Calculated properties

diffusion of the pair of substitutional P and a vacancy on Al sites along the Σ5 (310)[001] symmetric tilt grain boundary in CsCl-type IrAl
functional: RPBE
remark: not checked against measurements
E_seg relative to the same defect in bulk IrAl (negative = bound): -1.50 eV